| Formula | Symmetry | Method | Nearest neighbours (Sc–Sc) [Å] | Nearest neighbours (Sc–Zr) [Å] | Nearest neighbours (La–La) [Å] |
|---|---|---|---|---|---|
| LaSc6Zr2 | P-6m2 | DFT-r2SCAN | 3.06 | 3.14 | 3.31 |